At the PBEsol level, a Ge-on-C substitution (next to 6 Ti) in Ti3NbAl2C2 [P3m1, trigonal] (Ge doping level: 25%) shows a near-Fermi-level density of states (DOS, window half-width ≈ 0.4 eV) of 0.507 states/eV per atom.